Within PET-OMAD-S (machine-learned potential), HgZn$_{3}$S$_{4}$ [#6] (under biaxial strain of +1% in the (010) plane) is found to have a volume of 20.8 Å³/atom.